rock-salt InSb (space group Fm-3m) was studied in PBEsol, where its mean density of states in a window of roughly ±0.4 eV centred on E$_{F}$ equals 0.577 states/eV per atom.
monoclinic Sn$_{2}$Ag$_{3}$CuY$_{4}$ (space group Cm) was studied in LDA, where its mean density of states in a window of roughly ±0.4 eV centred on E$_{F}$ equals 0.672 states/eV per atom.
trigonal Zn$_{5}$MgTe$_{6}$ (space group P$\bar{3}$1m) was studied in OFR2, where its mean density of states in a window of roughly ±0.4 eV centred on E$_{F}$ equals 0.324 states/eV per atom.
Within PBEsol, Ta2Nb3W (space group Cm) is found to have a mean density of states in a window of roughly ±0.4 eV centred on E$_{F}$ of 1.155 states/eV per atom, a G$_{H}$ of 52.99 GPa, a Young's modulus (Voigt–Reuss–Hill average) of 146.5 GPa, a highest zone-center phonon frequency of the computed cell of 216.9 cm⁻¹, an E$_{mix}$ (ref. Ta$_{5}$W and Nb$_{5}$W, both C2/m) of 5.997 meV/atom and a Poisson's ratio (Voigt–Reuss–Hill average) of 0.383.
tetragonal PtMn$_{3}$As (space group P$\bar{4}$m2) was studied in HSE06, where its mean density of states in a window of roughly ±0.4 eV centred on E$_{F}$ equals 0.253 states/eV per atom and its maximum local spin moment equals 4.549 μ_B.
orthorhombic NiMoTi$_{2}$ (space group Cmmm) was studied in AM05, where its mean density of states in a window of roughly ±0.4 eV centred on E$_{F}$ equals 0.922 states/eV per atom.
Fe6SnPb5 (space group Imm2) was studied in PBEsol, where its mean density of states in a window of roughly ±0.4 eV centred on E$_{F}$ equals 0.823 states/eV per atom, its spin polarization near the Fermi level equals -26.17 %, its G$_{H}$ equals 45.18 GPa, its Young's modulus (Voigt–Reuss–Hill average) equals 114.6 GPa, its highest zone-center phonon frequency of the computed cell equals 234.7 cm⁻¹ and its maximum local spin moment equals 2.240 μ_B.
Within r²SCAN+rVV10, SrNi2Ge2 (space group Fmmm) is found to have a mean density of states in a window of roughly ±0.4 eV centred on E$_{F}$ of 0.602 states/eV per atom.
Within HSE03, tetragonal In$_{2}$Rh (space group I4/mcm) is found to have a mean density of states in a window of roughly ±0.4 eV centred on E$_{F}$ of 0.431 states/eV per atom.
tetragonal SnInZn$_{4}$Zr$_{6}$ (space group I4/mmm) was studied in SOGGA, where its mean density of states in a window of roughly ±0.4 eV centred on E$_{F}$ equals 0.732 states/eV per atom and its E$_{mix}$ (ref. Zr$_{3}$Zn$_{2}$In and Zr$_{3}$Zn$_{2}$Sn, both P4/mmm) equals -8.996 meV/atom.
cubic EuPo (space group Fm$\bar{3}$m) was studied in PBEsol+SOC, where its mean density of states in a window of roughly ±0.4 eV centred on E$_{F}$ equals 2.290 states/eV per atom, its maximum local spin moment equals 6.591 μ_B and its largest magnitude of the atomic orbital moment μ$_{L}$ equals 0.185 μ_B.
Within r²SCAN+SOC, trigonal In$_{4}$B$_{2}$As$_{3}$Sb$_{3}$ (space group P3m1) is found to have a mean density of states in a window of roughly ±0.4 eV centred on E$_{F}$ of 0.116 states/eV per atom.
Within PBEsol, monoclinic Ag$_{2}$La$_{2}$Mg$_{2}$SiGe$_{3}$ (space group C2) is found to have a mean density of states in a window of roughly ±0.4 eV centred on E$_{F}$ of 0.436 states/eV per atom, a G$_{H}$ of 35.79 GPa, a Young's modulus (Voigt–Reuss–Hill average) of 93.09 GPa, a highest zone-center phonon frequency of the computed cell of 348.2 cm⁻¹, an E$_{mix}$ (ref. MgLaAgSi$_{2}$ and MgLaAgGe$_{2}$, both I$\bar{4}$m2) of 1.175 meV/atom and a Poisson's ratio (Voigt–Reuss–Hill average) of 0.301.
alpha-Ti$_{3}$C$_{2}$Si was studied in r2SCAN, where its mean density of states in a window of roughly ±0.4 eV centred on E$_{F}$ equals 0.300 states/eV per atom.
trigonal Ti$_{2}$CN (space group P3m1) was studied in optB88-vdW, where its mean density of states in a window of roughly ±0.4 eV centred on E$_{F}$ equals 0.316 states/eV per atom.
monoclinic Pt$_{2}$Ta$_{2}$HfS$_{10}$ (space group C2/m) (biaxially strained by +1.5% in the (100) plane, cell otherwise fixed) was studied in r²SCAN+D3(BJ), where its mean density of states in a window of roughly ±0.4 eV centred on E$_{F}$ equals 0.314 states/eV per atom, its elastic strain energy equals 5.104 meV/atom and its average in-plane stress (σ$_{xx}$ + σ$_{yy}$)/2 (tensile > 0) equals 2.570 GPa.
Within mBEEF, monoclinic Pd$_{10}$TaHf (space group C2/m) is found to have a mean density of states in a window of roughly ±0.4 eV centred on E$_{F}$ of 0.500 states/eV per atom.
Within vdW-DF2, Fe4SiGe3 (space group Im-3m) (remark: doubtful) is found to have a mean density of states in a window of roughly ±0.4 eV centred on E$_{F}$ of 0.612 states/eV per atom.
hexagonal Zr$_{2}$Se$_{3}$Te (space group P$\bar{6}$m2) (constrained to the Nb$_{2}$Se$_{3}$Te lattice) was studied in LDA, where its mean density of states in a window of roughly ±0.4 eV centred on E$_{F}$ equals 0.585 states/eV per atom.
Within r²SCAN+rVV10, tetragonal Sc$_{2}$Ba$_{3}$O$_{7}$ (space group I4/mmm) is found to have a mean density of states in a window of roughly ±0.4 eV centred on E$_{F}$ of 0.936 states/eV per atom.
monoclinic Ni$_{6}$Ru$_{3}$WMo$_{2}$ (space group C2/m) was studied in HSE06, where its mean density of states in a window of roughly ±0.4 eV centred on E$_{F}$ equals 0.540 states/eV per atom and its E$_{mix}$ (ref. WRuNi$_{2}$ and MoRuNi$_{2}$, both P4/mmm) equals -0.976 meV/atom.
Within HSE06, Cu2GeS3 (space group P31m) (on the lattice of Cu2GeSe3) (remark: doubtful: a control may not isolate what it is meant to, or may not be quite as described) is found to have a mean density of states in a window of roughly ±0.4 eV centred on E$_{F}$ of 0.256 states/eV per atom.
Within r2SCAN, triclinic GaCaBa (space group P$\bar{1}$) is found to have a mean density of states in a window of roughly ±0.4 eV centred on E$_{F}$ of 0.711 states/eV per atom.
Within r2SCAN, orthorhombic Ru$_{3}$Cu$_{3}$NbTa$_{2}$Ti$_{3}$ (space group Cmm2) is found to have a mean density of states in a window of roughly ±0.4 eV centred on E$_{F}$ of 0.633 states/eV per atom.
Within optB86b-vdW, Hf3ZrTa4N4 (space group I4mm) is found to have a mean density of states in a window of roughly ±0.4 eV centred on E$_{F}$ of 0.456 states/eV per atom.
LaTi2Pd2 (space group Fmmm) was studied in PBEsol (remark: doubtful: it relaxed to a cell whose proportions differ from the given one's by over 8%), where its mean density of states in a window of roughly ±0.4 eV centred on E$_{F}$ equals 1.063 states/eV per atom and its highest zone-center phonon frequency of the computed cell equals 291.3 cm⁻¹.
rhombohedral MoTa$_{2}$N$_{3}$ (space group R32) was studied in PBEsol, where its mean density of states in a window of roughly ±0.4 eV centred on E$_{F}$ equals 0.362 states/eV per atom, its G$_{H}$ equals 217.3 GPa, its Young's modulus (Voigt–Reuss–Hill average) equals 544.3 GPa, its highest zone-center phonon frequency of the computed cell equals 576.2 cm⁻¹, its E$_{mix}$ (ref. MoN and TaN, both P$\bar{6}$m2) equals -2.409 meV/atom and its Poisson's ratio (Voigt–Reuss–Hill average) equals 0.252.
monoclinic LaBa$_{3}$O$_{4}$ (space group C2/m) was studied in AM05, where its mean density of states in a window of roughly ±0.4 eV centred on E$_{F}$ equals 0.235 states/eV per atom.
V₁₀CuAg (space group C2/m) was studied in LDA, where its mean density of states in a window of roughly ±0.4 eV centred on E$_{F}$ equals 1.119 states/eV per atom.
orthorhombic PtPdRu$_{2}$O$_{8}$ (space group Immm) was studied in LDA, where its mean density of states in a window of roughly ±0.4 eV centred on E$_{F}$ equals 0.590 states/eV per atom.
monoclinic PbIn$_{4}$ (space group C2/m) was studied in LDA, where its mean density of states in a window of roughly ±0.4 eV centred on E$_{F}$ equals 0.437 states/eV per atom.
monoclinic Zn$_{3}$Ge$_{3}$P$_{3}$SbAs$_{2}$ (space group Cm) was studied in r2SCAN, where its mean density of states in a window of roughly ±0.4 eV centred on E$_{F}$ equals 0.056 states/eV per atom, its highest zone-center phonon frequency of the computed cell equals 376.1 cm⁻¹ and its E$_{mix}$ (ref. ZnGePAs and ZnGePSb, both R3m) equals 0.713 meV/atom.